## PtCu3 [Pm-3m], Bi substituting for Pt, 1 in 8
HSE06 results
substitution energy E_sub: 1.1 eV

## Pt2Ni2GeSi [P4mm], palladium dopant on a nickel site, sublattice concentration 1/8
r2SCAN+rVV10 results
substitution energy E_sub: 0.2 eV

## CaLa2CoO6 [R-3], strontium dopant on a lanthanum site, sublattice concentration 1/8
r2SCAN results
substitution energy E_sub: 2.4 eV

## MgScAu2Si2 [Amm2], tin dopant on a silicon site, sublattice concentration 1/8
mBEEF results
remark: doubtful: it includes the strain energy of another functional's geometry
substitution energy E_sub: 0.3 eV